crystal & space group & case & method & remark & DOS near E$_F$ (about ±0.4 eV) [states/eV per atom] \\
\hline
C14 HfAl$_2$ & P6$_3$/mmc & under biaxial strain of +2% in the (0001) plane & AM05 & doubtful: the average over energy may be far from the value at the Fermi level itself, and can even change the other way & 0.398 \\